DFT results

Calculations on the elementary step SiH2Cl2* → SiHCl2* + H* on the Ni/Si-terminated NiSi(111) surface precovered by 0.6 iPr-dad nm⁻² (1.54 nm² cell, iPr-dad: 1,4-diisopropyl-1,4-diazabutadiene) with rev-vdW-DF2 yield a stretched Si-H bond length in the TS geometry (bond breaking) of 1.58 angstrom, a rigid-slab imaginary frequency at the first-order saddle point, given as a positive number of 43 cm⁻¹, a net QTAIM charge on the adsorbate in the transition state of -0.15 e and a zero-point energy contribution to the forward activation barrier of -0.01 eV.
With rev-vdW-DF2, we obtain for the reaction SiHI2* → SiI2* + H* on Ru/Si-terminated CsCl-type RuSi(110) precovered with 10.3 Si per nm² (0.97 nm² cell) (remark: the saddle has no imaginary mode on a rigid slab; the barrier may be too low, as DFT didn't follow the whole path) a stretched Si-H bond length in the TS geometry (bond breaking) of 1.94 angstrom, a net QTAIM charge on the adsorbate in the transition state of -0.62 e and a zero-point energy contribution to the forward activation barrier of -0.05 eV.
Calculations on the reaction SiH3Cl* → SiH2Cl* + H* on Si-terminated tetragonal MoSi2(112) precovered with 2.4 (CH3)3CN per nm² (1.65 nm² cell) with rev-vdW-DF2 yield a stretched Si-H bond length in the TS geometry (bond breaking) of 1.73 angstrom, a rigid-slab imaginary frequency at the first-order saddle point, given as a positive number of 68 cm⁻¹, a net QTAIM charge on the adsorbate in the transition state of -0.48 e and a zero-point energy contribution to the forward activation barrier of -0.05 eV.
Calculations on the SiH4* → SiH3* + H* step on Si-terminated CoSi2(111) at a CH2CHCH2 precoverage of 6.3 nm⁻² (in-plane cell area 1.12 nm²) with rev-vdW-DF2 (remark: the barrier may be too high, as the path starts above the reactants' lowest state; the surface itself rearranges; the layer rearranges into a higher form than its reference, and a lower one may exist; the search may have missed a lower arrangement of the layer; the barrier may be too low, as DFT didn't follow the whole path) yield a stretched Si-H bond length in the TS geometry (bond breaking) of 2.32 angstrom, a rigid-slab imaginary frequency at the first-order saddle point, given as a positive number of 313 cm⁻¹, a net QTAIM charge on the adsorbate in the transition state of -0.50 e and a zero-point energy contribution to the forward activation barrier of -0.09 eV.
Calculations on the reaction SiH2Cl2* → SiHCl2* + H* on Si-terminated tetragonal WSi2(112) precovered with 12.9 O per nm² (1.24 nm² cell) with rev-vdW-DF2 (remark: the barrier may be too high, as the path starts above the reactants' lowest state; the surface itself rearranges; the layer rearranges into a higher form than its reference, and a lower one may exist; may include a further rebuilding of the surface) yield a stretched Si-H bond length in the TS geometry (bond breaking) of 1.66 angstrom, a rigid-slab imaginary frequency at the first-order saddle point, given as a positive number of 174 cm⁻¹, a net QTAIM charge on the adsorbate in the transition state of -0.27 e and a zero-point energy contribution to the forward activation barrier of -0.05 eV.